Calculated properties

At the r2SCAN+rVV10 level, Ni3Cu3In2 (Pmm2) shows a density of states within about 0.2 eV of the Fermi energy of 0.498 states/eV per atom. At the PBE level, Co2GeSi (P21/m) shows a density of states within about 0.2 eV of the Fermi energy of 0.572 states/eV per atom, a spin polarization around the Fermi energy of -13.33 % and a maximum spin magnetic moment on a single atom of 0.351 μ_B.